DFT results

r²SCAN with HSE06 band edges run on perovskite YGaO3, Mg on the Ga site (MgGa), optimal growth conditions for forming the defect finished: formation energy at the VBM for charge state +1 = 1.39 eV, formation energy at the VBM for charge state 0 = 1.53 eV, formation energy at the VBM for charge state -1 = 2.40 eV
r²SCAN with HSE06 band edges run on SnB4O7 (Pmn21), Sb on Sn's site, in the growth that favours it most (remark: further charges may be stable) finished: formation energy at the VBM for charge state +1 = -0.94 eV, formation energy at the VBM for charge state 0 = 2.31 eV, formation energy at the VBM for charge state -1 = 6.42 eV
r²SCAN+rVV10 with HSE06 band edges run on MgHg2S3 (Imm2), Cr on Mg's site, in the growth that favours it most finished: formation energy at the VBM for charge state +4 = 0.20 eV, formation energy at the VBM for charge state +3 = -0.10 eV, formation energy at the VBM for charge state +2 = -0.41 eV, formation energy at the VBM for charge state +1 = 0.14 eV, formation energy at the VBM for charge state 0 = 1.30 eV, formation energy at the VBM for charge state -1 = 3.33 eV
r²SCAN with HSE06 band edges run on stannite-type Cu2HgGeS4, Hg vacancy (VHg), optimal growth conditions for forming the defect (remark: further charges may be stable) finished: formation energy at the VBM for charge state 0 = 2.02 eV, formation energy at the VBM for charge state -1 = 2.06 eV, formation energy at the VBM for charge state -2 = 2.21 eV
r²SCAN with HSE06 band edges run on GaF3 (gallium(III) fluoride) (R-3c), Al on the Ga site (AlGa), optimal growth conditions for forming the defect finished: formation energy at the VBM for charge state 0 = -0.07 eV
r²SCAN+rVV10 with HSE06 band edges run on AgInSeS (Cc), In vacancy (VIn), optimal growth conditions for forming the defect (remark: further charges may be stable) finished: formation energy at the VBM for charge state +3 = 2.33 eV, formation energy at the VBM for charge state +2 = 2.18 eV, formation energy at the VBM for charge state +1 = 2.29 eV, formation energy at the VBM for charge state 0 = 2.46 eV, formation energy at the VBM for charge state -1 = 3.06 eV, formation energy at the VBM for charge state -2 = 3.90 eV
r²SCAN with HSE06 band edges run on Y3CuSiS7 (P63), Y vacancy, in the growth that favours it most (remark: further charges may be stable) finished: formation energy at the VBM for charge state +3 = 1.75 eV, formation energy at the VBM for charge state +1 = 1.96 eV, formation energy at the VBM for charge state 0 = 3.23 eV, formation energy at the VBM for charge state -1 = 3.29 eV, formation energy at the VBM for charge state -2 = 3.94 eV, formation energy at the VBM for charge state -3 = 5.29 eV
r²SCAN with HSE06 band edges run on pyrite-type MgSe2, F on the Se site (FSe), optimal growth conditions for forming the defect (remark: further charges may be stable) finished: formation energy at the VBM for charge state 0 = 1.93 eV, formation energy at the VBM for charge state -1 = 2.88 eV